First-principles data

At the r2SCAN+rVV10 level, a substrate-free ZrO2 film with a thickness of 6 cation layers, cut parallel to the (010) plane of the polar Pca21 crystal (polar axis along c, 2 H2O adsorbed on each surface per 27 Å² cell) (remark: not checked against measurements) shows an excess energy over the bulk monoclinic (P21/c) polymorph and free H2O molecules at 0 K of 0.0 meV per cation and a parent-crystal ΔE vs. bulk monoclinic (P21/c) of 34.8 meV per cation.

According to HSE06 on r2SCAN+rVV10 geometries, an M-phase (P21/c) Hf0.5Zr0.5O2 (001) film with 6 layers of metal ions and vacuum on both sides (Hf/Zr in alternate layers, double-sided adsorption, 2 H2O per side, cell area 27 Å²) (remark: not checked against measurements) has an excess energy over the bulk monoclinic (P21/c) polymorph and free H2O molecules at 0 K of 6.9 meV per cation and a parent-crystal ΔE vs. bulk monoclinic (P21/c) of 0.1 meV per cation.

At the one-shot HSE06 on r2SCAN+rVV10 orbitals and geometries level, a free-standing (001) film of 6 cation layers cut from antipolar orthorhombic (Pbca) HfO2 (indexed on a 10.0 × 5.2 × 5.0 Å cell, with 2 H2O taken up on each face per 52 Å² cell) (remark: not checked against measurements) shows an excess energy over the bulk monoclinic (P21/c) polymorph and free H2O molecules at 0 K of 246.4 meV per cation and a parent-crystal ΔE vs. bulk monoclinic (P21/c) of 56.9 meV per cation.